Calculated properties

Calculations on the aqueous cleavage of the Ge-S bond of Ge(OH)3-SGeH3 (a cluster model of sulfur-passivated germanium) by HF (3 additional explicit water molecules, 1 M etchant, associative mechanism) with ωB97M-V/SMD//B3LYP-D4 (remark: this method missed its lab check; no saddle was found, so a constrained structure stands in for it) yield a Gibbs energy ΔG of the Ge–S bond-breaking transition state TS3 at 25 °C referenced to infinitely separated reactants of 56.0 kJ mol⁻¹.
With LC-ωPBE-D3(BJ)/SMD//B3LYP-D4, we obtain for the aqueous-phase attack of the HF$_2$⁻ ion that cleaves the Si–N bond of Si(NHSiH$_3$)(OH)$_2$-NHSiH$_3$ (a cluster representing silicon nitride) (3 additional explicit water molecules, 1 M etchant, associative mechanism) (remark: this method missed its lab check) a Gibbs energy ΔG of the Si–N bond-breaking transition state TS3 at 25 °C referenced to infinitely separated reactants of 16.9 kJ mol⁻¹.
Calculations on the aqueous cleavage of the Si-Si bond of SiH3-SiH3 (a cluster model of silicon) by F⁻ (2 further explicit waters, etchant at 1 mol/L, associative path) with ωB97M-V/SMD//B3LYP-D4 (remark: this method missed its lab check; no saddle was found, so a constrained structure stands in for it) yield a TS3 free energy referenced to the free reactants (Si-O bond making, 25 °C) of 71.1 kJ mol⁻¹.
With LC-ωPBE-D3(BJ)/SMD//B3LYP-D4, we obtain for aqueous-phase scission of the tungsten–oxygen bond in WO$_2$(OH)-OWO$_2$OH (a molecular model for WO$_3$) by the HF$_2$⁻ ion (with 2 extra explicit water molecules and 1 M etchant, route where the new group first attaches to the metal) (remark: this method missed its lab check; no saddle was found, so a constrained structure stands in for it; includes the metal's uptake of water; the metal may hold too few waters; forms with a further bridge, which can be much lower, were left out) a Gibbs energy ΔG of the W–O bond-breaking transition state TS3 at 25 °C referenced to infinitely separated reactants of -56.5 kJ mol⁻¹.
Calculations on the aqueous-phase attack of the OH⁻ ion that cleaves the Si–N bond of SiF$_3$-NHSi(NH$_2$)$_3$ (a cluster representing silicon nitride) (3 additional explicit water molecules, 1 M etchant, associative mechanism) with LC-ωPBE-D3(BJ)/SMD//B3LYP-D4 (remark: this method missed its lab check; in ωB97M-V/SMD it lies below a neighboring minimum, so is no barrier from that side) yield a relative Gibbs energy of the third transition state (hydrogen transfer, 25 °C, separated reactants = 0) of -24.1 kJ mol⁻¹.
With ωB97M-V/C-PCM//B3LYP-D4, we obtain for the aqueous cleavage of the Hf-O bond of HfF3-OHf(OH)3 (a cluster model of HfO2) by H2O2 (keeping its O-O bond) (3 further explicit waters, etchant at 1 mol/L, a path on which the metal first binds the new group) (remark: this method missed its lab check; in ωB97M-V/SMD it lies below a neighboring minimum, so is no barrier from that side; includes the metal's uptake of water; the metal may hold too few waters; forms with a further bridge, which can be much lower, were left out) a relative Gibbs energy of the third transition state (hydrogen transfer, 25 °C, separated reactants = 0) of -176.8 kJ mol⁻¹.
Calculations on HF$_2$⁻-induced Si–N bond scission at the SiF$_2$-NH unit of the silicon nitride model ring SiF$_2$NH(SiH$_2$NH)$_3$ in water (3 additional explicit water molecules, 1 M etchant, associative mechanism) with LC-ωPBE-D3(BJ)/SMD//B3LYP-D4 (remark: this method missed its lab check) yield a TS3 free energy referenced to the free reactants (Si-O bond making, 25 °C) of 29.7 kJ mol⁻¹, a ΔG(INT4) vs. separated reactants (adduct, 25 °C) of 9.8 kJ mol⁻¹, a ΔG(TS4) vs. separated reactants (Si-N breaks, H transfer, 25 °C) of 25.5 kJ mol⁻¹ and a free energy of the product complex with respect to the isolated reactants at 25 °C of -55.8 kJ mol⁻¹.
Calculations on Si–H bond scission in SiH(OH)$_2$-H by F⁻(aq) (3 additional explicit water molecules, 1 M etchant, associative mechanism) with DLPNO-CCSD(T)/CBS//B3LYP-D4 plus ωB97M-V/SMD solvation (remark: this method missed its lab check; in ωB97M-V/SMD it lies below a neighboring minimum, so is no barrier from that side) yield a relative Gibbs energy of the third transition state (hydrogen transfer, 25 °C, separated reactants = 0) of 55.8 kJ mol⁻¹.
With r2SCAN-D4/SMD//B3LYP-D4, we obtain for the Si(NH$_2$)(OH)$_2$-NHSiH$_3$ + 2 HF reaction in water (Si–N cleavage, silicon nitride cluster model) (3 additional explicit water molecules, 1 M preassociated etchant, associative pathway) (remark: this method missed its lab check; no saddle was found, so a constrained structure stands in for it) a Gibbs energy ΔG of the Si–N bond-breaking transition state TS3 at 25 °C referenced to infinitely separated reactants of -37.8 kJ mol⁻¹.
Calculations on F⁻ attack on a SiF$_3$-OSi(OH)$_3$ cluster representing SiO$_2$ with Si–O bond rupture in aqueous medium (6 additional explicit water molecules, 1 M etchant, associative mechanism) with r2SCAN-D4/SMD//B3LYP-D4 (remark: this method missed its lab check; in ωB97M-V/SMD it lies below a neighboring minimum, so is no barrier from that side) yield a relative Gibbs energy of the third transition state (hydrogen transfer, 25 °C, separated reactants = 0) of -40.1 kJ mol⁻¹ and a ΔG(TS4) vs. separated reactants (H transfer, 25 °C) of -35.8 kJ mol⁻¹.
Calculations on the aqueous cleavage of the B-O bond of BF$_2$-OSi(OH)$_3$ (a cluster model of borosilicate glass) by HF with H$_3$PO$_4$ (3 additional explicit water molecules, 1 M preassociated etchant, associative pathway) with ωB97M-V/C-PCM//B3LYP-D4 (remark: this method missed its lab check; no saddle was found, so a constrained structure stands in for it) yield a Gibbs energy ΔG of the B–O bond-breaking transition state TS3 at 25 °C referenced to infinitely separated reactants of 48.1 kJ mol⁻¹.
Calculations on the aqueous-phase attack of the OH⁻ ion that cleaves the Si–N bond of Si(OH)$_3$-NHSiH$_3$ (a cluster representing silicon nitride) (4 additional explicit water molecules, 1 M etchant, associative mechanism) with r2SCAN-D4/SMD//B3LYP-D4 (remark: this method missed its lab check; in ωB97M-V/SMD it lies below a neighboring minimum, so is no barrier from that side) yield a G(TS3, Si-N breaking + H transfer) − G(separated reactants) at 25 °C of 19.1 kJ mol⁻¹.
Calculations on the SiF$_3$-SiF$_3$ + HF reaction in water (Si–Si cleavage, cluster model of Si) (3 additional explicit water molecules, 1 M etchant, associative mechanism) with r2SCAN-D4/SMD//B3LYP-D4 (remark: this method missed its lab check; in ωB97M-V/SMD it lies below a neighboring minimum, so is no barrier from that side) yield a ΔG(25 °C) for separated reactants → TS3 (H transfer accompanying Si–O formation) of 10.5 kJ mol⁻¹.
Calculations on the splitting of the Hf–N bond of Hf(OH)$_3$-NHHf(OH)$_3$ (a molecular model of the oxidised surface of hafnium nitride) on reaction with H$_3$PO$_4$ in water (with 3 extra explicit water molecules and 1 M etchant, route where the new group first attaches to the metal) with ωB97M-V/SMD//B3LYP-D4 (remark: this method missed its lab check; no saddle was found, so a constrained structure stands in for it; includes the metal's uptake of water; the metal may hold too few waters; forms with a further bridge, which can be much lower, were left out) yield a Gibbs energy ΔG of the Hf–N bond-breaking transition state TS3 at 25 °C referenced to infinitely separated reactants of -170.4 kJ mol⁻¹.
Calculations on aqueous hydrolysis of the silicon–nitrogen bond by H2O in silicon nitride modeled as the Si(NHSiH$_3$)(NH$_2$)$_2$-NHSiH$_3$ cluster (3 additional explicit water molecules, pure water, associative mechanism) with PBE0-D3(BJ)/SMD//B3LYP-D4 (remark: this method missed its lab check; in ωB97M-V/SMD it lies below a neighboring minimum, so is no barrier from that side) yield a relative Gibbs energy of the third transition state (hydrogen transfer, 25 °C, separated reactants = 0) of 30.5 kJ mol⁻¹.
Calculations on the aqueous cleavage of the Si-Si bond of SiF3-Si(SiH3)(GeH3)2 (a cluster model of SiGe) by OH⁻ (3 further explicit waters, etchant at 1 mol/L, associative path) with ωB97M-V/SMD//B3LYP-D4 (remark: this method missed its lab check; in ωB97M-V/SMD it lies below a neighboring minimum, so is no barrier from that side) yield a relative Gibbs energy of the third transition state (hydrogen transfer, 25 °C, separated reactants = 0) of -37.7 kJ mol⁻¹.
Calculations on the B-O bond of BF$_2$-OSi(OH)$_3$ (model cluster of borosilicate glass) cleaved in water by two HF units (3 additional explicit water molecules, 1 M preassociated etchant, associative pathway) with ωB97M-V/SMD//B3LYP-D4 (remark: this method missed its lab check; no saddle was found, so a constrained structure stands in for it) yield a Gibbs energy ΔG of the B–O bond-breaking transition state TS3 at 25 °C referenced to infinitely separated reactants of 40.7 kJ mol⁻¹.
Calculations on the aqueous cleavage of the Si-Si bond of Si(SiH3)F2-SiH3 (a cluster model of silicon) by HF2⁻ (6 further explicit waters, etchant at 1 mol/L, associative path) with ωB97M-V/SMD//B3LYP-D4 (remark: this method missed its lab check; no saddle was found, so a constrained structure stands in for it) yield a Gibbs energy of the third transition state relative to the separated reactants, Si-Si breaks, 25 °C of 41.1 kJ mol⁻¹.
With PBE0-D3(BJ)/SMD//B3LYP-D4, we obtain for the zirconium silicate model compound Si(OH)$_3$-OZr(OH)$_3$ undergoing H$_3$PO$_4$-facilitated Si–O hydrolysis in water (3 additional explicit water molecules, 1 M etchant, associative mechanism) (remark: this method missed its lab check; includes the metal's uptake of water; the metal may hold too few waters; forms with a further bridge, which can be much lower, were left out) a Gibbs energy ΔG of the Si–O bond-breaking transition state TS3 at 25 °C referenced to infinitely separated reactants of 25.1 kJ mol⁻¹.
With ωB97M-V/SMD//B3LYP-D4, we obtain for the nucleophilic cleavage by F⁻ of the Si–N bond in the Si(NH$_2$)$_2$(OH)-NHSiH$_3$ cluster model of Si3N4 in aqueous media (2 additional explicit water molecules, 1 M etchant, associative mechanism) (remark: this method missed its lab check; in ωB97M-V/SMD it lies below a neighboring minimum, so is no barrier from that side) a G(TS3, Si-N breaking + H transfer) − G(separated reactants) at 25 °C of 60.1 kJ mol⁻¹.
With LC-ωPBE-D3(BJ)/SMD//B3LYP-D4, we obtain for the nucleophilic cleavage by F⁻ of the Si–N bond in the Si(OH)$_3$-NHSiH$_3$ cluster model of Si3N4 in aqueous media (4 additional explicit water molecules, 1 M etchant, associative mechanism) (remark: this method missed its lab check; in ωB97M-V/SMD it lies below a neighboring minimum, so is no barrier from that side) a relative Gibbs energy of the third transition state (hydrogen transfer, 25 °C, separated reactants = 0) of 50.9 kJ mol⁻¹ and a G(TS4) − G(separated reactants) for Si-N cleavage at 25 °C of 36.0 kJ mol⁻¹.
With ωB97M-V/C-PCM//B3LYP-D4, we obtain for the aqueous cleavage of the Si-H bond of SiH-H on an edge of a ten-atom cage cut from silicon and capped with H, as on a (100) face (a cluster model of silicon) by OH⁻ with N(CH3)4⁺ (3 additional explicit water molecules, 1 M preassociated etchant, associative pathway) (remark: this method missed its lab check; in ωB97M-V/SMD it lies below a neighboring minimum, so is no barrier from that side) a relative Gibbs energy of the third transition state (hydrogen transfer, 25 °C, separated reactants = 0) of 37.8 kJ mol⁻¹.